DFT results

Crystal, Space group, Case, Theory, Remark, Formation enthalpy [eV]
TiS2I2, C2/m, "neutral Ti-on-I antisite, 30-atom cell, from the pure elements", rVV10, doubtful, 1.97
ZrHf5C2N4, P-3m1, "neutral Hf vacancy (VHf) (site 1 of 3), vs. pure elements, 36 atoms/cell", SevenNet-l3i5 (machine-learned potential), -, 2.65
InAl5As6, C2, "neutral As interstitial, 48-atom cell, from the pure elements", DFT-PBEsol, -, 2.86
GaIn5P4Sb2, C222, "neutral In-on-P antisite (InP), vs. pure elements, 24 atoms/cell", SevenNet-l3i5+D3(BJ) (machine-learned potential), -, 1.54
Ag2CuSnS4, I-4, "neutral Sn-on-Ag antisite (site 1 of 2), 32-atom cell, from the pure elements", MACE-MPA-0 (machine-learned potential), -, -0.85
Al2In5As7, I-4m2, "neutral As-on-In antisite (AsIn) (site 1 of 3), vs. pure elements, 28 atoms/cell", PET-OMat-S (machine-learned potential), -, 1.42
Mo2WTiSi8, P4/mmm, "neutral W vacancy (VW), vs. pure elements, 48 atoms/cell", optB88-vdW, doubtful: it includes the strain energy of another functional's geometry, 3.34
Bi2AuSb, R-3m, "neutral Bi vacancy (VBi), vs. pure elements, 28 atoms/cell", DFT-PBEsol, -, 1.07
Sc2RuNi, Fm-3m, "neutral Ni vacancy, 32-atom cell, from the pure elements", DFT-HSE06, doubtful: it includes the strain energy of another functional's geometry, 1.75
GaSc2Y3N6, Cm, "neutral Sc-on-Y antisite (ScY) (site 2 of 3), vs. pure elements, 36 atoms/cell", WC, doubtful: it includes the strain energy of another functional's geometry, -0.13
MoZrS2Te2, P3m1, "neutral S vacancy (VS) (next to 3 Mo), vs. pure elements, 24 atoms/cell", DFT-HSE06, doubtful: it includes the strain energy of another functional's geometry, 3.33
MgY2Ag5, I4/mmm, "neutral Ag vacancy (next to 8 Ag, 4 Mg and 2 Y), 32-atom cell, from the pure elements", DFT-r2SCAN, -, 0.93
Sc6Sb2As3Te, C2/m, "neutral Sb vacancy (VSb), vs. pure elements, 36 atoms/cell", PET-OMat-S (machine-learned potential), -, 2.48
LiCsSeO4, F-43m, "neutral Li vacancy (VLi), vs. pure elements, 56 atoms/cell", PET-OMat-S+D3(BJ) (machine-learned potential), -, 4.29
SnIn3Au2, P-4m2, "neutral In vacancy (VIn) (site 1 of 3), vs. pure elements, 24 atoms/cell", r2SCAN+rVV10, doubtful: it includes the strain energy of another functional's geometry, 0.86
BiMnS2Br, C2/m, "neutral Bi-on-S antisite (BiS) (3-fold site), vs. pure elements, 30 atoms/cell", DFT-r2SCAN, not the ground state, 2.42